Crystal & System & Functional & Remark & Solution energy (taking up rock-salt BaO and giving off monoclinic HfO2) [eV per Ba] & Δ(E$_{vac}$,near − E$_{vac}$,far) on doping (faces near to and far from the dopants) [eV] \\
\hline
a free-standing (101) film of 6 cation layers cut from tetragonal (P42/nmc) HfO2 & indexed on a 3.6 × 3.6 × 5.2 Å cell, bare, doped with 1 Ba for Hf and 1 O vacancy per 45 Å² cell, dopants in the outermost cation layer & PBEsol on r²SCAN+rVV10 geometries & not checked against measurements; the doped film is only metastable & -1.997 & -1.25 \\